Formula, Space group, System, Method, Result
BiCa16Si7O31F, Pm, -, PBE0, density 3.29 g/cm³; energy relative to competing phases 26 meV per atom
Al3TeSeS, P1, -, HSEsol, atomic volume 26 Å3/atom
Co8Mn7CrS16, P-4, -, DFT-r2SCAN, density 3.79 g/cm³; energy relative to competing phases 49 meV per atom; energy of cohesion 4.24 eV per atom
gallium(I) bromide, Cmcm, -, r2SCAN+rVV10, E_form -0.5 eV per atom
CrTlGeSeS3, R-3, -, DFT-HSE06, calculated minimum direct energy gap 1.89 eV; bandgap calculated with spin–orbit coupling (SOC) 1.82 eV
Co4AsP3 (001) surface, P21/m, -, DFT-r2SCAN, adsorption energy of intact H2 (r²SCAN) -0.19 eV
CaBaLiKH6, F-43m, -, DFT-r2SCAN, density 2.53 g/cm³; energy relative to competing phases 80 meV per atom; energy of cohesion 2.55 eV per atom
Al5Ba3KSiO12Te, P2, -, DFT-HSE06, calculated band-gap energy 3.4 eV
Nb3Sc6C8, P-31m, -, DFT-r2SCAN, bulk modulus B0 184 GPa
CoHoC, P42/mmc, -, DFT-r2SCAN, bulk modulus B0 141 GPa
Be2Zn2MgTe5 (321) surface, C2, -, DFT-r2SCAN, surface energy per unit area 0.4 J/m2
silicon carbide, Pbca, "ion: Cu, by: interstitial, directions: 1", "r2SCAN (on a learned potential's structures, which DFT didn't relax again where its forces were small, with any size correction from that potential's own relaxations)", copper interstitial migration energy along the most favorable pathway 1.41 eV